Computed values

With r2SCAN, for the best-conducting or the mean polarisation, we obtain for Cu2PtSc3O6 [P-3m1] (remark: above a zero of ε1 at 1.05 eV that is too damped to count) a lowest plasmon energy for the electric field along the most conductive direction or averaged over directions of 12.19 eV.